According to rev-vdW-DF2, an ordered monolayer of the phosphonic acid C12H24F3O3P (R-PO(OH)2 → RPO3H* + ½ H2, R = 12,12,12-trifluorododecyl) on bare Ru(0001) (remark: not checked against measurements; a small difference, which magnifies errors) has a ΔE_rxn per additional molecule for a coverage change from 3.17 to 3.97 nm⁻² (exothermic if negative) of -3.3 eV and a ΔE_rxn per additional molecule for a coverage change from 3.97 to 4.54 nm⁻² (exothermic if negative) of -3.1 eV.

At the ωB97M-V//ωB97X-D3(BJ) level, the gas-phase dissociation SiF3(NMe2)⁺ → SiF2(NMe2) + F⁺ (remark: not checked against measurements) shows a dissociation energy at 0 K of 15.48 eV.

According to ωB97M-V//r2SCAN+rVV10, atomic O adsorbed on fluorinated α-Al2O3(0001), with 5.1 terminal F and 5.1 bridging F per nm² (coverage 0.73 per nm²) (remark: not checked against measurements; a bond of the surface opens) has a ΔE_ads (negative means binding) of -1.24 eV and an adsorption energy referenced to half a gas-phase O₂ molecule of 1.43 eV.

At the DD-PBE0 level, a-In-Ga-Zn-O (In:Ga:Zn = 1:1:2) containing an H_i defect (remark: a learned potential made the glass; not checked against measurements; only 11 of 32 sites gave a value; in r2SCAN it would probably ionise first at some sites; a larger cell would probably lower r2SCAN's barrier at most sites) shows a standard deviation among sites of the lowest single-hop barrier for hydrogen hopping from a metal to a hydroxyl, charge state -1 of 0.33 eV.

At the PBE0-D3(BJ)/SMD//B3LYP-D4 level, Zr–O bond cleavage in ZrF₃-OZr(OH)₃ (a cluster model of ZrO₂) by H₂O₂ in aqueous solution with the reagent's O–O bond left intact (3 further explicit waters, etchant at 1 mol/L, a path on which the metal first binds the new group) (remark: this method missed its lab check; in ωB97M-V/SMD it lies below a neighboring minimum, so is no barrier from that side; includes the metal's uptake of water; the metal may hold too few waters; forms with a further bridge, which can be much lower, were left out) shows a relative Gibbs energy of TS3 at 25 °C (Zr-O bond formation and H transfer, separated reactants = 0) of -81.3 kJ/mol.

According to r²SCAN, the Si-P pair (Si on Cu's site and P on Cu's site) in Cu in Fm-3m (108-site supercell, 2.89 Å apart, on lattice sites 2.53 Å apart, sharing 4 host neighbours) has a nearest P–Cu separation of 2.37 Å and a distance of the phosphorus atom from its nominal lattice position of 0.21 Å.

According to r2SCAN+rVV10, polar orthorhombic (Pca21) ZrO2 with Y on 12.5% of the cation sites, Ge on 6.25% of the cation sites and compensating vacancies on 3.12% of the O sites (stress-free, one quasi-random Zr26Y4Ge2O62 cell) (remark: the polar phase is strongly distorted) has a Q_Bader(Y), mean of 2.26 e, a Q_Bader(Zr), mean of 2.68 e, a Q_Bader(Ge), mean of 2.47 e and a Q_Bader(O), mean of -1.35 e.

According to r²SCAN, the antipolar Pbca polymorph of Hf₀.₅Zr₀.₅O₂ co-substituted with aluminum (12.5% of metal sites) and titanium (6.25% of metal sites) and compensated by oxygen vacancies (3.12% of oxygen sites) (stress-free, one quasi-random Hf13Zr13Al4Ti2O62 cell) (remark: not checked against measurements) has a shortest pseudocubic lattice parameter of 5.020 Å, a middle pseudocubic lattice parameter of 5.032 Å and a largest of the three pseudocubic cell lengths of 5.166 Å.

At the PBEsol (partly with r2SCAN force constants) + T-matrix and Boltzmann transport level, a substitutional Na impurity at the Zn site in ZnInGaO₄ (indium gallium zinc oxide) in R3m (ordered model, charge -1, no free-carrier scattering, averaged over directions) (remark: the same calculation in r2SCAN missed its lab check on dopants that give free carriers; the defect's scattering is probably a little low; the change in the bonds probably reaches beyond the atoms calculated; the real, disordered material conducts heat much less well) shows a 300 K lattice thermal conductivity at a defect density of 1E17 cm-3 of 23.2 W m-1 K-1, a 300 K lattice thermal conductivity at a defect density of 1E18 cm-3 of 23.2 W m-1 K-1, a lattice thermal conductivity κ_l (300 K, 1e19 defects/cm³) of 23.0 W m-1 K-1, a κ_latt(300 K) at a defect concentration of 1×10²⁰ cm⁻³ of 21.4 W m-1 K-1 and a phononic thermal conductivity at 300 K with 1 × 10²¹ defects per cubic centimetre of 14.8 W m-1 K-1.

At the RPBE//rev-vdW-DF2 level, the reaction Me-amd* + HI* → HMe-amd* + I* on Ni(111) (HMe-amd: N,N'-dimethylacetamidine, Me-amd: N,N'-dimethylacetamidinate) shows an activation barrier from reactants adsorbed at infinite separation of 0.14 eV.

According to r2SCAN-D4//ωB97X-D3(BJ), the dissociation of AsFCl₂ into AsFCl and Cl in the gas phase (remark: not checked against measurements) has a D_0 of 3.35 eV.

According to PBE0-D3(BJ)//ωB97X-D3(BJ), the gas-phase dissociative ionization e⁻ + SnMe2Cl2 → SnMe2Cl + Cl⁺ + 2 e⁻ (remark: not checked against measurements) has a thermochemical onset at 0 K of 16.98 eV.

According to r2SCAN+rVV10, the reaction O-[C4H12NSi]* + Ru(acac)3 → O-Ru(acac)2* + [C4H12NSi]acac (Ru(acac)3 = tris(acetylacetonato)ruthenium) at a full inhibitor layer of bis(dimethylamino)dimethylsilane (bound by SiMe2(NMe2)2 + H* → SiC4H12N* + C2H7N; 2.1 per nm²), less one molecule per cell, on amorphous SiO₂ with 4.1×10¹⁴ OH/cm² (1.45 nm² cell) (remark: one patch of a glass that a learned potential made; the reference layer relaxed to a lower form; the slab has a lower form) has a shorter of the two reacting Si-O distances at the TS of 1.84 Å, a longer reacting Si–O bond distance at the saddle point of 1.89 Å, a d(Ru–O)_TS, shortest of 3 reacting pairs of 2.01 Å and a longest of 3 reacting Ru–O distances in the TS geometry of 2.94 Å.

According to r2SCAN+rVV10, a single layer of SnS-type GeSe (at -2% strain along the armchair axis with the other axis held, in a form with no polar shift, on the polar form's lattice) (remark: not checked against measurements; the gap closes away from the polar form, so it's sensitive to the k-mesh) has an energy relative to the polar phase of 449.90 meV per 4-atom cell.

At the HSE06 on r2SCAN+rVV10 geometries level, layered hexagonal (held flat) AlN with Zn on 8.33% of the cation sites and O on 8.33% of the anion sites (stress-free, one quasi-random Al44Zn4N44O4 cell) (remark: not checked against measurements) shows a highest occupied level relative to that of the wurtzite phase, aligned at the anions of 0.87 eV and a CBO with respect to the wurtzite phase (anion-aligned, positive if higher than in wurtzite) of 0.34 eV.

At the TASK on r2SCAN+rVV10 geometries level, 2H-WS2 (P63/mmc) with As on 1.56% of the S sites (5.7×10²⁰ cm⁻³) (bulk layered crystal, periodic array of neutral dopants, at the undoped r2SCAN+rVV10 lattice, no spin-orbit coupling) (remark: not checked against measurements) shows an energy of the conduction valley at 0.25 of the way from K to H relative to the band edge (undoped host) of 0.022 eV and a change on doping in the energy of the conduction valley at 0.25 of the way from K to H relative to the band edge of 0.018 eV.